First-principles data

| Formula | Space group | Case | Theory | Remark | Result | observed |
|---|---|---|---|---|---|---|
| CdCu$_2$S$_2$SiTe$_2$ | C2 | - | DFT-HSE06 | - | photon energy at which the absorption coefficient reaches 10 μm⁻¹ 2.699 eV; 589 nm reflectivity 27.07 %; real part of the complex refractive index at 589 nm 3.163; imaginary refractive index (589 nm) 0.133; real part of the complex refractive index at 193 nm 2.163; imaginary refractive index (193 nm) 1.889 | - |
| B$_2$O$_6$PtSr | R-3 | - | DFT-r2SCAN | - | photon energy at which the absorption coefficient reaches 10 μm⁻¹ 3.006 eV; 589 nm reflectivity 14.90 %; real part of the complex refractive index at 589 nm 2.258; imaginary refractive index (589 nm) 0.000; real part of the complex refractive index at 193 nm 1.459 | - |
| α-PbO2-type O$_2$Sn | Pbcn | -3% biaxial strain in the (100) plane | SOGGA | - | photon energy at which the absorption coefficient reaches 10 μm⁻¹ 3.596 eV; 589 nm reflectivity 15.51 %; real part of the complex refractive index at 589 nm 2.292; imaginary refractive index (589 nm) 0.120; real part of the complex refractive index at 193 nm 2.193; imaginary refractive index (193 nm) 0.762 | unstrained O2Sn (P42/mnm): refractive index = 2.1 |
| O$_3$S | P-42$_1$c | - | r2SCAN+D3(BJ) | - | photon energy at which the absorption coefficient reaches 10 μm⁻¹ 7.248 eV; 589 nm reflectivity 6.468 %; real part of the complex refractive index at 589 nm 1.682; imaginary refractive index (589 nm) 0.000; real part of the complex refractive index at 193 nm 2.002; imaginary refractive index (193 nm) 0.003 | - |
| Bi$_2$CaO$_6$Zr | R3 | at 8 GPa | DFT-HSE06 | - | photon energy at which the absorption coefficient reaches 10 μm⁻¹ 4.423 eV; 589 nm reflectivity 14.75 %; real part of the complex refractive index at 589 nm 2.247; imaginary refractive index (589 nm) 0.000; real part of the complex refractive index at 193 nm 2.899; imaginary refractive index (193 nm) 1.067 | - |
| Ag2CdSnTe4 | I-42m | +2% uniaxial strain along [001], other dimensions held | DFT-r2SCAN | - | photon energy at which the absorption coefficient reaches 10 μm⁻¹ 1.139 eV; 589 nm reflectivity 25.93 %; real part of the complex refractive index at 589 nm 2.872; imaginary refractive index (589 nm) 0.719; real part of the complex refractive index at 193 nm 1.501; imaginary refractive index (193 nm) 2.062 | - |
| chalcopyrite CdGeP2 | I-42d | +2.4% biaxial strain in the (110) plane | DFT-r2SCAN | - | photon energy at which the absorption coefficient reaches 10 μm⁻¹ 1.941 eV; 589 nm reflectivity 42.17 %; real part of the complex refractive index at 589 nm 4.439; imaginary refractive index (589 nm) 1.057; real part of the complex refractive index at 193 nm 1.481; imaginary refractive index (193 nm) 2.419 | unstrained CdGeP2 (chalcopyrite, I-42d): refractive index = 3.15 (at 10600 nm) |
| AuCl$_3$ | P2$_1$/c | +2.25% biaxial strain in the (001) plane | rMS-RPBEl | - | photon energy at which the absorption coefficient reaches 10 μm⁻¹ 2.001 eV; 589 nm reflectivity 26.06 %; real part of the complex refractive index at 589 nm 2.877; imaginary refractive index (589 nm) 0.730; real part of the complex refractive index at 193 nm 1.607; imaginary refractive index (193 nm) 0.452 | - |
| CaF$_6$Si | R-3 | -2% uniaxial strain along [0001] | DFT-HSE06 | - | photon energy at which the absorption coefficient reaches 10 μm⁻¹ 11.02 eV; 589 nm reflectivity 1.746 %; real part of the complex refractive index at 589 nm 1.304; imaginary refractive index (589 nm) 0.000; real part of the complex refractive index at 193 nm 1.342; imaginary refractive index (193 nm) 0.000 | - |
| W3Se3S2Te | Cm | +6.75% shear strain between [100] and [010] | HSE06+D3 | - | photon energy at which the absorption coefficient reaches 10 μm⁻¹ 2.362 eV; 589 nm reflectivity 35.62 %; real part of the complex refractive index at 589 nm 3.960; imaginary refractive index (589 nm) 0.042; real part of the complex refractive index at 193 nm 2.511; imaginary refractive index (193 nm) 2.229 | - |
| AgBa$_2$F$_2$LiTe$_2$ | P-4m2 | +4.5% shear strain between [001] and [100] | DFT-PBEsol | - | photon energy at which the absorption coefficient reaches 10 μm⁻¹ 2.808 eV; 589 nm reflectivity 24.20 %; real part of the complex refractive index at 589 nm 2.936; imaginary refractive index (589 nm) 0.043; real part of the complex refractive index at 193 nm 1.248; imaginary refractive index (193 nm) 1.341 | - |
| Al$_2$Ba$_3$O$_6$ | I4/mmm | - | DFT-r2SCAN | - | photon energy at which the absorption coefficient reaches 10 μm⁻¹ 5.032 eV; 589 nm reflectivity 11.32 %; real part of the complex refractive index at 589 nm 2.014; imaginary refractive index (589 nm) 0.000; real part of the complex refractive index at 193 nm 2.316; imaginary refractive index (193 nm) 0.366 | Al2Ba3O6 (Pa-3): refractive index = 1.735 (at 589 nm) |
| As$_2$S$_3$ | P2$_1$/m | - | r2SCANh | doubtful | photon energy at which the absorption coefficient reaches 10 μm⁻¹ 1.594 eV; real part of the complex refractive index at 589 nm 4.815; imaginary refractive index (589 nm) 2.333 | As2S3 (amorphous): refractive index = 2.4 (at 2000 nm) |
| BiSeI | P21/m | - | r2SCAN+D4 | - | photon energy at which the absorption coefficient reaches 10 μm⁻¹ 2.462 eV; 589 nm reflectivity 33.66 %; real part of the complex refractive index at 589 nm 3.760; imaginary refractive index (589 nm) 0.121; real part of the complex refractive index at 193 nm 0.612; imaginary refractive index (193 nm) 1.379 | - |
| Pb4GaTaO8 | Cmmm | on the lattice of Ba4GaTaO8 | DFT-HSE06 | - | photon energy at which the absorption coefficient reaches 10 μm⁻¹ 3.510 eV; 589 nm reflectivity 20.11 %; real part of the complex refractive index at 589 nm 2.626; imaginary refractive index (589 nm) 0.000; real part of the complex refractive index at 193 nm 2.604; imaginary refractive index (193 nm) 1.884 | - |
| TiAlO3 | R3m | - | DFT-r2SCAN | - | photon energy at which the absorption coefficient reaches 10 μm⁻¹ 0.895 eV; 589 nm reflectivity 14.34 %; real part of the complex refractive index at 589 nm 2.219; imaginary refractive index (589 nm) 0.022; real part of the complex refractive index at 193 nm 2.037; imaginary refractive index (193 nm) 1.342 | - |